Simulation summary

r²SCAN predicts that ZrSn [Cmcm] has a density of 7.53 g/cm³, an energy above competing phases of 95 meV/atom, a cohesive energy of 4.95 eV/atom and a states at Fermi level of 0.49 per eV per atom.

r2SCAN+rVV10 gives hexagonal KC7Bi3 [P6/m] a density of 5.99 g/cm³, a cohesive energy of 5.73 eV/atom and a states at Fermi level of 0.24 per eV per atom.

r2SCAN+rVV10 predicts that Ti5S6 [P-3m1] has a density of 4.05 g/cm³, an energy above competing phases of 86 meV/atom, a cohesive energy of 5.51 eV/atom and a states at Fermi level of 0.35 per eV per atom.

r²SCAN gives cubic Co4Be3Ge [Im-3m] a density of 7.46 g/cm³, an energy above competing phases of 17 meV/atom, a cohesive energy of 4.44 eV/atom and a states at Fermi level of 0.33 per eV per atom.

r²SCAN predicts that monoclinic TaS2Br2 [C2/m] has a density of 5.22 g/cm³, an energy above competing phases of 30 meV/atom and a cohesive energy of 4.25 eV/atom.

r²SCAN gives rhombohedral Ta3BeB5 [R32] a density of 11.98 g/cm³, an energy above competing phases of 19 meV/atom, a cohesive energy of 7.24 eV/atom and a states at Fermi level of 0.20 per eV per atom.

r2SCAN+rVV10 gives triclinic Rb2C14Te3 [P1] a density of 3.15 g/cm³, an energy above competing phases of 66 meV/atom, a cohesive energy of 6.33 eV/atom and a states at Fermi level of 0.10 per eV per atom.

r²SCAN gives monoclinic TlBa2W2ReO12 [C2/c] a density of 6.56 g/cm³, an energy above competing phases of 6 meV/atom and a cohesive energy of 6.00 eV/atom.

r²SCAN gives tetragonal ZrW4Cu [P4/nmm] a density of 15.24 g/cm³, an energy above competing phases of 68 meV/atom, a cohesive energy of 6.93 eV/atom and a states at Fermi level of 0.45 per eV per atom.

r²SCAN predicts that TaSbO4 [Cc] has a density of 7.42 g/cm³, an energy above competing phases of 5 meV/atom and a cohesive energy of 6.06 eV/atom. Experimentally, TaSbO4 (stibiotantalite, Pna21) has a density of 7.583 g/cm³ (synthetic, calculated from X-ray cell).

r²SCAN predicts that tetragonal Ti2V2WCd3 [P4/mmm] has a density of 8.66 g/cm³, an energy above competing phases of 42 meV/atom, a cohesive energy of 3.75 eV/atom and a states at Fermi level of 0.71 per eV per atom.

r²SCAN gives monoclinic LiSrYMg3N4 [Pc] a density of 3.92 g/cm³, an energy above competing phases of 60 meV/atom and a cohesive energy of 4.18 eV/atom.